1. Li4Cd2PbSn (R-3m, no. 166), neutral lithium monovacancy (14-fold site), 32-atom supercell: GGA-PBE (remark: doubtful) electronic density of states near the Fermi level (within about 0.4 eV) 0.324 states/eV per atom
2. CoNiSi4 (R-3m, no. 166), neutral interstitial hydrogen atom, 24-atom supercell: GGA-PBE (remark: doubtful: the average over energy may be far from the value at the Fermi level itself, and can even change the other way) electronic density of states near the Fermi level (within about 0.4 eV) 0.168 states/eV per atom
3. TaRu (R-3m, no. 166), niobium substituting for tantalum, 1 in every 16 substituted: r²SCAN electronic density of states near the Fermi level (within about 0.4 eV) 0.946 states/eV per atom
4. Si7C (P-43m): DFT-LDA electronic density of states near the Fermi level (within about 0.4 eV) 0.090 states/eV per atom, maximum zone-centre vibrational frequency of the computational cell 604.3 cm^-1, ΔH_mix from the Fd-3m end members C and Si 178.4 meV atom⁻¹
5. HfZrTiN3 (C2, no. 5): GGA-PBEsol electronic density of states near the Fermi level (within about 0.4 eV) 0.375 states/eV per atom
6. TaMoS2Se2 (P-6m2), neutral Ta vacancy, under -3% of biaxial strain in the (0001) plane (on the ordered crystal's own axes), 24-atom cell: GGA-PBE electronic density of states near the Fermi level (within about 0.4 eV) 0.228 states/eV per atom
7. ZrTiSe2Te2 (P2/m, no. 10), neutral zirconium monovacancy, biaxial ε_∥ = -0.8%, (001) plane in the ordered lattice's basis, cell size 24 atoms: PBE+D3(BJ) electronic density of states near the Fermi level (within about 0.4 eV) 0.374 states/eV per atom
8. Ta2Nb2AsP3 (C2), Si substituting for P (next to 4 Nb and 2 Ta), 16.7% Si: SCAN (remark: doubtful) electronic density of states near the Fermi level (within about 0.4 eV) 0.291 states/eV per atom
9. ordered TaAs0.5P0.5 (Imm2, no. 44): SCAN electronic density of states near the Fermi level (within about 0.4 eV) 0.175 states/eV per atom
10. ZnIn3Al6 (P1): GGA-PBE (remark: doubtful) electronic density of states near the Fermi level (within about 0.4 eV) 0.404 states/eV per atom
11. B11 TiAg (P4/nmm): r²SCAN electronic density of states near the Fermi level (within about 0.4 eV) 0.502 states/eV per atom
12. Ta2Nb3N5 (P-6m2), neutral Ta vacancy, 40-atom cell: GGA-PBEsol electronic density of states near the Fermi level (within about 0.4 eV) 0.227 states/eV per atom
13. NaAlSi (P4/nmm, no. 129), iron substituting for aluminum, biaxial ε_∥ = +0.75% on (001), doping level 1/8: GGA-PBEsol electronic density of states near the Fermi level (within about 0.4 eV) 0.305 states/eV per atom, spin polarization near the Fermi level -14.26 %, M_tot per cell 2.33 μ_B, highest spin moment of any atom 1.989 μ_B
14. CaCo2As2 (I4/mmm, no. 139), germanium substituting for arsenic, 25% Ge substitution: GGA-PBE electronic density of states near the Fermi level (within about 0.4 eV) 0.681 states/eV per atom, M_tot per cell 2.164 μ_B, highest spin moment of any atom 0.561 μ_B
15. NbSSe (Pm, no. 6): DFT-LDA (remark: doubtful) electronic density of states near the Fermi level (within about 0.4 eV) 0.654 states/eV per atom
16. B1 zirconium(III) nitride, neutral zirconium monovacancy, 54-atom supercell: AM05 electronic density of states near the Fermi level (within about 0.4 eV) 0.282 states/eV per atom
17. delta-WN (P-6m2), Mo substituting for W, 25% Mo: LAK electronic density of states near the Fermi level (within about 0.4 eV) 0.490 states/eV per atom
18. HfScN2 (P4/mmm, no. 123): GGA-PBE electronic density of states near the Fermi level (within about 0.4 eV) 0.210 states/eV per atom, maximum zone-centre vibrational frequency of the computational cell 496.0 cm^-1, ΔE_mix vs. Fm-3m HfN and Fm-3m ScN -85.05 meV atom⁻¹
19. Cu4Al3 (R-3m), Ge substituting for Al (next to 9 Al and 3 Cu), 16.7% Ge: DFT-LDA electronic density of states near the Fermi level (within about 0.4 eV) 0.319 states/eV per atom
20. SnReS4 (P-6m2, no. 187), bromine substituting for sulfur (next to 3 Re), 1 in every 16 substituted: optB88-vdW electronic density of states near the Fermi level (within about 0.4 eV) 0.491 states/eV per atom
21. purple plague (gold dialuminide) (Fm-3m, no. 225): DFT-LDA (remark: doubtful) electronic density of states near the Fermi level (within about 0.4 eV) 0.339 states/eV per atom
22. NbWS4 (P-6m2, no. 187), neutral tungsten monovacancy, 24-atom supercell: DFT-LDA electronic density of states near the Fermi level (within about 0.4 eV) 0.675 states/eV per atom
23. Mo2CrN3 (R32): GGA-PBE electronic density of states near the Fermi level (within about 0.4 eV) 0.627 states/eV per atom
24. niobium hemicarbide (P-3m1, no. 164): GGA-PBEsol electronic density of states near the Fermi level (within about 0.4 eV) 0.519 states/eV per atom